PdTa (space group P4/mmm, no. 123) | HSE12s | calculated VBM–CBM gap: 0.00 eV
Mg2Sc6O (space group Fm-3m), at 6 GPa | hybrid DFT (HSE06) | calculated VBM–CBM gap: 0.00 eV
MoO<sub>3</sub> (space group Cmcm, no. 63), -1% uniaxial strain along [010] | LAK | calculated VBM–CBM gap: 0.48 eV [measured: unstrained MoO3 (Pnma): band gap 2.9 eV (direct)]
GaAlCdPtSc<sub>4</sub> (space group R3m, no. 160), on the lattice of Sc4PtZnAlGa | DFT (r2SCAN) | calculated VBM–CBM gap: 0.00 eV
V4Ru4Zn3Cu (space group I4mm) | DFT (r2SCAN) | calculated VBM–CBM gap: 0.00 eV
Ga<sub>2</sub>MgTe<sub>4</sub> (space group P-42m, no. 111) | hybrid DFT (HSE06) | calculated VBM–CBM gap: 1.44 eV
Sb<sub>2</sub>Se<sub>2</sub>Te (space group R3m, no. 160) | B1WC | calculated VBM–CBM gap: 0.86 eV
SrMgAg5 (space group I-4m2) | DFT (PBEsol) | calculated VBM–CBM gap: 0.00 eV
RuAlNb (space group Pmma, no. 51) | DFT (PBEsol) | calculated VBM–CBM gap: 0.00 eV
InWTiC (space group P6<sub>3</sub>mc, no. 186) | LDA (VWN) | calculated VBM–CBM gap: 0.00 eV
Nb3Ru2Mo4 (space group P-3m1) | hybrid DFT (HSE06) | calculated VBM–CBM gap: 0.00 eV
Al<sub>5</sub>InP<sub>2</sub>As<sub>4</sub> (space group P3m1, no. 156), at 1.5 GPa | DFT (r2SCAN) | calculated VBM–CBM gap: 0.95 eV
Ni<sub>6</sub>VSi (space group P4/mmm, no. 123), +1.6% uniaxial strain along [100] | mTASK | calculated VBM–CBM gap: 0.00 eV
PbZn<sub>2</sub>Se<sub>4</sub> (space group I-4, no. 82) | GW (G0W0 from HSE06) | calculated VBM–CBM gap: 1.08 eV
Al5GaP5As (space group Pmm2), +4.5% shear strain between [001] and [010] | SCAN+rVV10 | calculated VBM–CBM gap: 1.48 eV
C10H10Br4 (space group P21/c) | PBEsol+D3(BJ) | calculated VBM–CBM gap: 2.77 eV